Calculated properties

Within r²SCAN, ordered Ga$_{0.5}$Al$_{0.5}$Sb in Cm (remark: doubtful: it includes the strain energy of another functional's geometry) is found to have an E$_{form}$ of -0.24 eV atom⁻¹.